Relaxed structures from a DFT study of Ge on In's site at the P core of the 30° Shockley partial in InP (F-43m)

They can include metastable forms and reference structures, such as a clean host or a free molecule. Learned potentials proposed many of the starting structures, and made any amorphous part.

The defect in the dipole's cell (GeIn287P288, net moment 1 μB), relaxed in r2SCAN:
576
Lattice="22.3452 -20.4671 0.9988 21.172 20.4671 -0.9253 0 0 16.707" pbc="T T T"
P 13.005 9.8 -0.411
In 27.544 7.219 -0.257
P 27.516 9.778 -0.257
In 15.435 10.635 -0.28
In 29.911 10.651 -0.34
P 15.469 13.196 -0.251
P 17.872 6.359 -0.238
P 25.137 6.372 -0.198
In 20.294 7.209 -0.197
P 20.279 9.769 -0.21
In 22.693 10.621 -0.204
P 22.703 13.18 -0.163
In 17.894 14.044 -0.173
In 25.109 14.033 -0.197
In 25.207 3.816 -0.138
P 17.97 16.601 -0.077
P 25.143 16.59 -0.113
In 20.394 17.469 -0.055
In 22.924 0.41 0.024
P 13.681 -0.405 0.127
Ge 15.882 0.486 0.074
P 18.293 -3.845 0.231
In 20.697 -2.993 0.179
In 27.994 -2.979 0.235
In 13.609 -2.998 0.306
P 30.529 -7.225 0.39
P 32.975 -3.736 0.367
In 11.193 -6.545 0.49
In 32.949 -6.316 0.481
P 11.273 -4.021 0.5
P 8.752 -7.271 0.623
In 6.362 -3.007 0.74
In 35.417 -2.925 0.848
P 6.437 -0.443 0.869
In 4.094 0.467 0.994
P 42.97 -0.44 1.102
In 40.573 0.423 1.169
P 4.417 3.004 1.246
P 35.62 -0.394 1.281
In 6.865 3.836 1.303
P 6.925 6.392 1.419
In 35.924 3.883 1.519
P 10.037 -0.631 1.635
P 35.967 6.434 1.56
In 9.362 7.211 1.611
P 11.892 2.929 1.705
P 33.518 3.125 1.689
P 14.248 6.368 1.741
In 31.14 7.283 1.702
P 31.126 9.83 1.732
In 11.795 10.68 1.659
In 14.309 3.806 1.804
P 28.756 6.384 1.826
In 16.667 7.225 1.842
P 16.654 9.783 1.817
In 26.31 10.624 1.838
P 19.154 2.955 1.939
In 28.818 3.823 1.886
P 21.512 6.365 1.898
In 23.925 7.216 1.889
P 23.901 9.774 1.881
In 19.074 10.63 1.876
P 19.095 13.189 1.918
P 26.311 13.182 1.876
In 21.51 14.043 1.934
P 31.258 -0.452 1.977
P 26.417 2.967 1.954
In 21.571 3.807 1.96
P 21.574 16.601 2.029
In 23.986 17.468 2.001
P 16.891 -0.493 2.14
P 24.162 -0.445 2.109
In 12.306 0.432 2.136
In 19.29 0.401 2.123
In 26.564 0.413 2.07
P 19.533 -17.484 2.3
In 21.939 -16.622 2.252
P 22.007 -14.064 2.339
In 24.422 -13.212 2.343
In 21.993 -6.397 2.346
P 21.925 -3.842 2.271
In 24.338 -2.995 2.273
In 33.505 0.658 2.332
In 17.198 -13.198 2.4
P 24.445 -10.652 2.376
P 17.2 -10.644 2.431
In 19.61 -9.802 2.382
In 26.865 -9.806 2.417
P 19.583 -7.247 2.369
P 26.855 -7.247 2.387
P 14.715 -3.863 2.425
P 29.23 -3.837 2.357
In 17.12 -3.03 2.352
In 31.651 -2.949 2.392
In 14.75 -6.419 2.455
In 29.277 -6.393 2.459
In 9.984 -3.099 2.479
P 31.728 -10.68 2.558
In 12.371 -9.825 2.569
P 12.354 -7.274 2.615
P 34.163 -7.212 2.597
In 7.539 -6.433 2.718
In 36.599 -6.396 2.825
P 7.578 -3.88 2.778
In 7.86 0.432 2.805
P 36.661 -3.837 2.919
In 39.109 -3.008 3.018
P 2.992 -0.439 3.096
P 39.373 -0.459 3.238
In 0.599 0.434 3.16
In 36.98 0.373 3.351
P 8.143 2.934 3.375
P 37.098 2.958 3.572
In 10.597 3.729 3.738
P 10.587 6.312 3.72
In 34.77 7.263 3.666
In 32.374 3.983 3.805
P 32.339 6.512 3.795
In 13.008 7.207 3.815
P 13.008 9.783 3.761
In 29.922 10.654 3.833
P 15.522 2.953 3.944
P 17.884 6.369 3.943
In 27.549 7.232 3.915
P 27.521 9.789 3.918
In 15.432 10.637 3.896
P 15.457 13.2 3.925
P 30.028 2.967 3.962
In 17.945 3.811 4.017
In 25.204 3.817 4.033
P 25.143 6.375 3.975
In 20.303 7.218 3.982
P 20.285 9.777 3.966
In 22.7 10.63 3.972
P 22.719 13.191 4.012
In 17.883 14.041 4.008
In 25.128 14.05 3.978
In 30.115 0.388 4.104
P 22.799 2.965 4.056
P 17.949 16.599 4.112
P 25.2 16.613 4.061
In 20.37 17.463 4.125
P 27.723 -0.452 4.196
P 20.552 -0.445 4.197
In 15.67 0.404 4.222
In 22.95 0.413 4.183
P 23.136 -17.475 4.338
In 25.556 -16.613 4.341
In 18.317 -16.632 4.397
P 25.63 -14.055 4.435
In 20.796 -13.213 4.433
P 23.206 -7.245 4.443
P 18.335 -3.876 4.425
P 25.559 -3.846 4.382
In 20.721 -2.995 4.358
In 27.979 -2.993 4.419
P 13.23 -0.442 4.371
P 18.388 -14.069 4.476
In 28.054 -13.207 4.499
P 20.812 -10.653 4.47
P 28.091 -10.645 4.517
In 15.999 -9.808 4.532
In 23.225 -9.803 4.461
P 15.976 -7.257 4.527
In 18.386 -6.424 4.473
In 25.625 -6.402 4.465
P 32.989 -3.725 4.542
In 13.481 -2.994 4.484
P 13.598 -10.66 4.624
In 30.518 -9.792 4.626
P 30.532 -7.219 4.567
In 11.115 -6.364 4.677
In 32.953 -6.308 4.656
P 11.063 -3.772 4.695
P 8.733 -7.259 4.799
In 6.444 -2.997 4.906
In 35.458 -2.968 5.019
P 6.753 -0.437 4.992
In 4.304 0.427 5.134
In 33.59 0.651 5.131
P 42.891 -0.444 5.289
In 40.499 0.426 5.371
P 4.451 2.982 5.412
P 35.839 -0.47 5.484
In 6.887 3.819 5.461
P 6.935 6.381 5.58
In 35.95 3.891 5.678
P 35.975 6.44 5.743
In 9.366 7.21 5.777
In 11.797 10.676 5.829
P 11.841 2.885 5.916
P 33.561 3.103 5.862
P 14.231 6.355 5.93
In 31.134 7.293 5.901
P 31.125 9.837 5.913
In 14.276 3.789 6.01
In 28.805 3.828 6.028
P 28.75 6.388 5.998
In 16.656 7.216 6.018
P 16.649 9.777 5.991
In 26.309 10.618 6.015
P 19.183 2.972 6.12
P 26.407 2.968 6.127
In 21.595 3.819 6.139
P 21.522 6.374 6.074
In 23.934 7.218 6.064
P 23.901 9.774 6.057
In 19.071 10.625 6.051
P 19.097 13.184 6.089
P 26.3 13.173 6.059
In 21.512 14.043 6.105
P 31.462 -0.379 6.18
P 21.58 16.602 6.193
In 23.989 17.477 6.157
P 16.965 -0.441 6.286
P 24.131 -0.447 6.298
In 19.358 0.421 6.271
In 26.524 0.414 6.269
In 21.924 -16.617 6.431
P 19.515 -17.482 6.477
P 22 -14.059 6.517
In 24.414 -13.2 6.52
In 21.993 -6.397 6.53
P 14.713 -3.862 6.544
P 21.924 -3.841 6.462
P 29.255 -3.812 6.53
In 17.104 -2.993 6.475
In 24.335 -2.995 6.458
In 17.205 -13.195 6.578
P 17.202 -10.641 6.617
P 24.445 -10.642 6.552
In 19.613 -9.805 6.57
In 26.867 -9.795 6.596
P 19.586 -7.252 6.568
P 26.863 -7.234 6.565
In 14.759 -6.418 6.612
In 29.288 -6.375 6.635
In 31.678 -2.902 6.567
In 12.107 0.403 6.562
P 31.73 -10.682 6.73
In 12.373 -9.83 6.706
P 12.36 -7.281 6.703
P 34.162 -7.216 6.771
In 7.527 -6.453 6.907
In 9.929 -3.104 6.921
In 36.597 -6.4 7.014
P 7.531 -3.905 7
P 36.649 -3.843 7.126
In 39.089 -2.994 7.207
P 3.014 -0.428 7.187
In 7.686 0.448 7.23
In 0.616 0.434 7.277
P 39.316 -0.442 7.462
In 36.922 0.452 7.605
P 8.092 2.967 7.577
P 9.936 -0.629 7.742
P 37.099 3.007 7.762
In 34.758 7.277 7.843
In 10.561 3.749 7.931
P 10.575 6.327 7.898
P 13.006 9.793 7.938
In 32.359 3.899 7.953
P 32.348 6.454 7.962
In 12.998 7.22 7.994
In 29.906 10.639 8.014
P 15.552 2.976 8.128
P 29.991 3 8.127
P 17.892 6.389 8.119
In 27.545 7.215 8.097
P 20.284 9.782 8.144
P 27.511 9.773 8.097
In 15.435 10.633 8.072
In 22.698 10.627 8.149
P 15.469 13.194 8.101
In 30.166 0.452 8.21
P 22.803 2.966 8.241
In 17.964 3.837 8.19
In 25.21 3.816 8.216
P 25.138 6.372 8.155
In 20.311 7.227 8.157
P 22.701 13.184 8.191
In 17.894 14.043 8.18
In 25.107 14.034 8.156
P 25.134 16.59 8.241
P 27.769 -0.434 8.345
P 17.97 16.6 8.277
In 20.394 17.468 8.299
P 20.526 -0.433 8.401
In 15.863 0.445 8.4
In 22.932 0.412 8.379
P 23.141 -17.477 8.502
In 25.562 -16.614 8.498
In 20.698 -2.985 8.535
P 13.525 -0.48 8.494
In 18.33 -16.621 8.584
P 25.633 -14.057 8.599
In 20.8 -13.209 8.617
In 23.231 -9.798 8.642
P 23.214 -7.24 8.623
In 18.362 -6.389 8.644
In 25.632 -6.393 8.642
P 18.291 -3.831 8.585
P 25.572 -3.836 8.56
In 27.993 -2.977 8.59
P 18.393 -14.061 8.657
In 28.06 -13.219 8.663
P 20.819 -10.651 8.655
P 28.091 -10.654 8.689
In 15.984 -9.799 8.709
P 15.955 -7.241 8.708
P 30.529 -7.224 8.742
P 32.975 -3.734 8.718
In 13.55 -3.036 8.653
P 13.573 -10.632 8.803
In 30.517 -9.797 8.798
In 11.177 -6.571 8.842
In 32.948 -6.313 8.829
P 11.229 -4.054 8.852
P 8.738 -7.285 8.976
In 6.35 -3.006 9.094
In 35.418 -2.925 9.201
P 6.399 -0.443 9.226
In 4.065 0.469 9.348
P 42.971 -0.441 9.456
In 40.574 0.422 9.522
P 35.621 -0.393 9.634
P 4.408 3.004 9.598
In 6.857 3.837 9.654
P 6.921 6.393 9.77
In 35.924 3.884 9.873
P 35.967 6.436 9.914
P 9.979 -0.638 9.986
P 33.518 3.127 10.043
In 9.358 7.213 9.96
In 11.792 10.689 10.002
P 11.89 2.927 10.061
P 14.241 6.39 10.103
In 31.142 7.283 10.057
P 31.128 9.83 10.086
In 14.3 3.833 10.181
In 28.818 3.823 10.241
P 28.757 6.384 10.18
In 16.666 7.233 10.197
In 23.933 7.222 10.244
P 16.654 9.79 10.172
P 23.903 9.778 10.235
In 19.075 10.634 10.231
In 26.311 10.624 10.192
P 26.307 13.181 10.23
P 31.258 -0.451 10.33
P 19.175 2.978 10.302
P 26.418 2.968 10.309
In 21.589 3.822 10.318
P 21.521 6.377 10.253
P 19.095 13.192 10.272
In 21.51 14.045 10.29
In 26.559 0.413 10.428
P 21.574 16.603 10.385
In 23.985 17.468 10.358
P 24.153 -0.44 10.475
In 12.243 0.418 10.491
In 19.338 0.429 10.495
In 21.939 -16.623 10.606
P 21.921 -3.834 10.63
In 24.335 -2.991 10.63
P 16.937 -0.417 10.571
P 19.532 -17.485 10.653
P 22.008 -14.065 10.694
In 24.423 -13.212 10.696
P 24.447 -10.653 10.729
In 19.607 -9.789 10.74
P 19.577 -7.23 10.732
P 26.857 -7.247 10.741
In 21.991 -6.39 10.703
P 29.231 -3.836 10.71
In 17.101 -2.97 10.678
In 31.651 -2.948 10.745
In 33.506 0.659 10.684
In 17.199 -13.195 10.755
P 17.201 -10.639 10.786
In 26.867 -9.806 10.77
In 14.752 -6.407 10.807
In 29.279 -6.393 10.812
P 14.71 -3.849 10.767
In 9.965 -3.103 10.833
P 31.727 -10.679 10.908
In 12.373 -9.823 10.923
P 34.163 -7.206 10.945
P 12.357 -7.272 10.966
In 7.535 -6.437 11.072
P 7.563 -3.885 11.131
In 36.6 -6.394 11.177
In 7.83 0.431 11.156
P 36.662 -3.836 11.271
In 39.11 -3.007 11.371
P 2.987 -0.439 11.46
In 0.595 0.433 11.518
P 39.375 -0.458 11.593
In 36.982 0.374 11.704
P 8.131 2.933 11.724
P 37.099 2.958 11.925
In 34.771 7.267 12.02
In 10.585 3.734 12.083
P 10.582 6.318 12.07
P 32.341 6.514 12.15
P 13.001 9.813 12.109
In 32.375 3.985 12.159
In 12.991 7.245 12.161
In 15.432 10.644 12.25
In 29.923 10.655 12.186
P 15.511 2.987 12.316
P 30.029 2.968 12.316
P 17.884 6.379 12.298
P 25.145 6.376 12.331
In 20.304 7.223 12.335
In 27.55 7.234 12.27
P 20.287 9.781 12.321
P 27.522 9.791 12.272
In 22.702 10.633 12.327
P 15.458 13.206 12.279
In 25.13 14.051 12.333
P 22.802 2.968 12.416
In 17.941 3.822 12.371
In 25.207 3.819 12.39
P 22.72 13.193 12.367
In 17.885 14.044 12.363
P 25.203 16.614 12.417
In 30.116 0.388 12.458
P 17.95 16.601 12.467
In 20.371 17.464 12.482
P 27.724 -0.451 12.551
P 20.539 -0.434 12.591
In 15.641 0.447 12.623
In 22.944 0.417 12.556
P 23.135 -17.476 12.692
In 25.554 -16.612 12.695
P 25.56 -3.846 12.736
In 20.712 -2.985 12.714
P 13.22 -0.438 12.717
In 18.318 -16.631 12.751
P 18.389 -14.068 12.829
P 25.631 -14.056 12.789
In 20.797 -13.212 12.786
P 20.813 -10.652 12.822
In 23.227 -9.802 12.814
P 23.207 -7.244 12.795
In 18.372 -6.377 12.824
In 25.627 -6.402 12.818
P 18.303 -3.815 12.773
In 13.477 -2.988 12.829
In 27.98 -2.993 12.773
In 28.055 -13.207 12.852
P 28.093 -10.645 12.87
In 16.001 -9.799 12.885
P 15.974 -7.246 12.88
P 30.534 -7.219 12.919
P 32.99 -3.724 12.894
P 13.601 -10.655 12.98
In 30.52 -9.792 12.978
In 11.115 -6.362 13.027
In 32.954 -6.307 13.008
P 11.062 -3.769 13.043
P 8.734 -7.257 13.151
In 6.448 -2.998 13.265
In 35.459 -2.968 13.372
P 6.759 -0.438 13.356
In 4.31 0.427 13.494
In 33.592 0.652 13.483
P 42.892 -0.443 13.649
In 40.5 0.427 13.727
P 35.84 -0.47 13.837
P 4.45 2.982 13.766
In 6.886 3.82 13.813
P 6.935 6.382 13.935
In 35.951 3.892 14.031
P 35.976 6.442 14.096
In 9.365 7.213 14.131
P 33.562 3.103 14.215
In 11.795 10.683 14.186
P 11.834 2.904 14.26
P 14.219 6.41 14.269
In 31.135 7.296 14.256
P 16.651 9.786 14.345
P 31.125 9.84 14.268
In 28.807 3.829 14.383
In 14.245 3.854 14.359
P 21.518 6.371 14.429
P 28.751 6.39 14.353
In 16.655 7.226 14.37
In 23.931 7.218 14.419
P 23.902 9.775 14.412
In 19.074 10.629 14.407
In 26.31 10.621 14.37
P 19.1 13.188 14.444
P 26.307 13.177 14.413
P 31.465 -0.38 14.533
P 19.172 2.974 14.474
P 26.409 2.968 14.483
In 21.588 3.816 14.495
In 21.514 14.045 14.461
P 21.584 16.603 14.548
In 23.994 17.477 14.513
In 26.528 0.414 14.624
P 24.136 -0.448 14.658
In 19.308 0.428 14.658
P 19.515 -17.482 14.83
In 21.925 -16.618 14.785
P 21.922 -3.842 14.811
In 24.334 -2.997 14.81
P 16.868 -0.394 14.758
P 22.002 -14.06 14.869
In 17.206 -13.193 14.931
In 24.415 -13.201 14.874
P 24.447 -10.643 14.905
In 19.611 -9.797 14.915
In 26.869 -9.796 14.95
P 19.581 -7.241 14.905
P 26.866 -7.236 14.917
In 21.993 -6.397 14.881
P 14.706 -3.859 14.891
P 29.258 -3.814 14.883
In 17.083 -2.969 14.859
In 31.68 -2.904 14.921
In 12.168 0.436 14.916
P 17.203 -10.638 14.969
In 14.757 -6.417 14.968
In 29.29 -6.376 14.988
P 31.73 -10.68 15.084
In 12.372 -9.826 15.06
P 12.359 -7.276 15.056
P 34.161 -7.211 15.127
In 7.536 -6.446 15.262
In 9.954 -3.091 15.277
In 36.597 -6.398 15.369
P 7.553 -3.896 15.355
P 36.649 -3.841 15.48
P 3.023 -0.428 15.548
In 39.089 -2.993 15.561
In 0.623 0.434 15.635
In 7.731 0.448 15.581
P 39.315 -0.441 15.816
P 8.097 2.971 15.929
In 36.921 0.452 15.959
P 10.002 -0.612 16.101
P 37.099 3.007 16.116
In 34.758 7.277 16.196
In 10.562 3.755 16.283
In 32.36 3.899 16.306
P 10.577 6.332 16.253
P 32.348 6.454 16.315
P 15.504 2.898 16.429
In 12.997 7.229 16.352
P 29.992 3 16.481
In 17.919 3.799 16.539
In 30.17 0.452 16.563
P 22.799 2.963 16.594
P 27.776 -0.435 16.696
P 20.518 -0.442 16.753
P 23.144 -17.476 16.857
In 18.33 -16.621 16.937
In 25.565 -16.615 16.854
P 25.574 -3.839 16.91
P 18.393 -14.061 17.009
P 25.634 -14.058 16.954
In 20.8 -13.209 16.966
In 28.062 -13.22 17.019
P 20.819 -10.651 16.998
P 28.092 -10.655 17.044
In 23.232 -9.8 16.993
P 23.215 -7.243 16.972
In 18.364 -6.401 16.992
In 25.633 -6.396 16.994
In 15.983 -9.802 17.062
P 15.954 -7.245 17.06
P 13.572 -10.633 17.156
In 30.518 -9.798 17.155
